FMn₇NaO₇ [P3m1, No. 156] / PBEsol (remark: not the ground state; doubtful: it includes the strain energy of another functional's geometry) / E_f -1.3 eV/atom